{"compound": "KNa2VO8", "space_group": "I-42m", "method": "DFT-r2SCAN", "me* [mₑ]": 2.69}